Crystal, Space group, Case, Method, WF [eV]
V2WRe, Fm-3m, (311) surface, DFT (r2SCAN), 4.02
Fe2MnAl intermetallic, I4/mmm, (110) face, DFT (r2SCAN), 4.26
rock-salt ScS(100) surface, Fm-3m, -, r2SCAN+rVV10, 2.78
barium palladium lead arsenide BaPd2PbAs, I4/mmm, (114) face, DFT (r2SCAN), 3.57
Ti6CO2(10-10) surface, P-31m, -, DFT (PBEsol), 3.20
HfZr2Ir3 intermetallic, Immm, (114) face, DFT (r2SCAN), 4.05
titanium germanide Ti3Ge2, P4/mbm, (211) face, DFT (r2SCAN), 4.07
awaruite (FeNi3), -, (221) face, DFT (r2SCAN), 4.56
La2Ir2Ga intermetallic, Cmce, (021) face, DFT (r2SCAN), 2.41
BaNi2Al5 intermetallic, Immm, "(011) face, without spin polarization", DFT (r2SCAN), 2.33
palladium germanide Pd5Ge2, C2/c, (11-2) face, RPBE, 4.61
Y5Ru2 intermetallic, C2/c, (311) face, DFT (r2SCAN), 2.70
GdHfRh2, Fm-3m, (331) surface, DFT (r2SCAN), 3.30
MnFePd6 intermetallic, P4/mmm, (113) face, DFT (r2SCAN), 4.67
Hf2NiAl3, R-3m, (11-20) surface, DFT (r2SCAN), 4.24
V2MoRe intermetallic, Fm-3m, (210) face, DFT (r2SCAN), 4.19
zirconium silicide Zr2Si, I4/mcm, (001) face, DFT (r2SCAN), 4.22
zirconium tantalum nitride ZrTaN, P4/nmm, (210) face, r2SCAN+rVV10, 3.47
YHgCd2 intermetallic, Cmcm, (110) face, DFT (r2SCAN), 4.10
Li3Ga2 intermetallic, R-3m, (0001) face, DFT (r2SCAN), 2.85
MgRh3 intermetallic, Pm-3m, (221) face, DFT (r2SCAN), 4.42
B2 TiRe(310) surface, -, -, DFT (r2SCAN), 3.78
Ag2PbHgTe3S(010) surface, Cm, -, r2SCAN+rVV10, 4.75
ScPtCd intermetallic, Cmcm, (021) face, DFT (r2SCAN), 3.47